1. HgBeSiGeAs$_{4}$ in I$\bar{4}$, 3 + 3 superlattice: HSE06 ΔE$_{f}$ -0.14 eV per atom
2. PbSnTh$_{2}$S$_{6}$ in Pm, 1 + 1 superlattice: HSE06 average distance from Sn to its 6 nearest neighbors 2.931 Å, average distance from Pb to its 6 nearest neighbors 2.962 Å
3. Zn$_{4}$S$_{2}$SeTe in P$\bar{4}$m2: PET-OMat-S (machine-learned potential) elastic modulus C$_{44}$ 35.21 GPa, isotropic Poisson ratio (VRH) 0.294, polycrystalline longitudinal elastic wave velocity v$_{l}$ 4.415 km/s, transverse acoustic velocity v$_{T}$ in polycrystalline form 2.386 km/s, Debye temperature Θ$_{D}$ from the average sound velocity 277.8 K
4. Sr$_{2}$SiGeO$_{6}$ in Pmma, 2 + 2 superlattice: SevenNet-l3i5 (machine-learned potential) K$_{0}$ 181 GPa
5. GaAlPt$_{2}$Co$_{2}$Mn$_{2}$ in Pmn2$_{1}$, 2 + 2 superlattice: PET-OMat-S (machine-learned potential) K$_{0}$ 171 GPa
6. Ir$_{5}$WTi$_{3}$Ta$_{3}$ in Cmmm, 2 + 2 superlattice: SevenNet-0 (machine-learned potential) (remark: doubtful: it relaxed to a cell whose proportions differ from the given one's by over 8%) ΔE$_{f}$ -0.64 eV per atom
7. Ga$_{4}$Co$_{2}$Mn in P4/mmm: PET-OMat-S (machine-learned potential) ΔE$_{f}$ -0.23 eV per atom
8. TiZrHf$_{2}$Si$_{4}$ in Pm: TPSS (remark: doubtful: it includes the strain energy of another functional's geometry) ΔE$_{f}$ -0.88 eV per atom